First-principles data

With vdW-DF-C09, we obtain for monoclinic CdHgZnSe3 (Cc, #9) (remark: doubtful: it includes the strain energy of another functional's geometry) a Cd2ZnSe3–Hg2ZnSe3 mixing energy (Imm2 endmembers as reference) of 1.053 meV per atom. With DFT-LDA, we obtain for monoclinic Hf3Te2SeH3I3 (Cm, #8) (remark: doubtful) an effective mass of electrons of 0.59 m_0. Calculations on orthorhombic CrIr5 (Cmmm, #65) (constrained to the CrCu5 lattice) with r2SCAN+rVV10 yield a DOS within ~0.2 eV of E_F of 0.707 states/eV per atom. Calculations on orthorhombic Co2C (Pnnm, #58) with MACE-MPA-0 (machine-learned potential) (remark: without LO-TO splitting) yield a highest Γ-point phonon frequency of 501 cm-1. Calculations on monoclinic NaTlIn2Cl4 (P2/m, #10) with GGA-PBEsol yield an enthalpy of formation of -1.06 eV per atom. With r²SCAN, we obtain for orthorhombic ReMoB2 (Amm2, #38) a DOS within ~0.2 eV of E_F of 0.424 states/eV per atom and an average Fermi velocity of 6.349 10⁵ m/s. With DD-r2SCANH, we obtain for tetragonal Na2CdSnTe4 (I-4, #82) a calculated band gap E_g of 2.41 eV. With GGA-PBEsol, we obtain for tetragonal ordered Sn0.25Ge0.75 (P-4m2, #115) (remark: metallic, and in good metals electrons carry most of the heat; the lattice part leaves out scattering by electrons, so may be too high) a lowest Γ-point phonon frequency excluding acoustic modes (imaginary reported as negative) of 57.07 cm-1, an orientation-averaged phonon thermal conductivity at 300 K of 23.83 W/m-K, a κ_L (⊥ c, 300 K) of 23.82 W/m-K, a c-axis κ_lat at 300 K of 23.85 W/m-K and a κ_l,avg (300 K, no isotope scattering) of 25.77 W/m-K. Calculations on trigonal Bi2STeI2 (P3m1, #156) with r2SCAN+D3(BJ) yield an effective mass of electrons of 1.74 m_0. Calculations on Br4ICl3 (Imm2) with r2SCAN+D3(BJ) yield a B_0 of 11 GPa. With HISS, we obtain for tetragonal zircon BiVO4 (I41/amd) (+2.25% biaxial strain in the (001) plane) a lowest Γ-point phonon frequency excluding acoustic modes (imaginary reported as negative) of -55.03 cm-1. With DFT-LDA, we obtain for MgAlIn2 (I-4m2) (+3% biaxial strain in the (001) plane, other dimensions held) a DOS within ~0.2 eV of E_F of 0.403 states/eV per atom, an average Fermi velocity of 12.18 10⁵ m/s and an average in-plane normal stress (+ tensile, − compressive) of 3.034 GPa.